Calculations on tetragonal ThTc$_{2}$Si$_{2}$ [I4/mmm] with r2SCAN yield a bulk modulus of 157 GPa. Calculations on tetragonal YCo$_{2}$Ge$_{2}$ [I4/mmm] with PBEsol yield a bulk modulus of 143 GPa.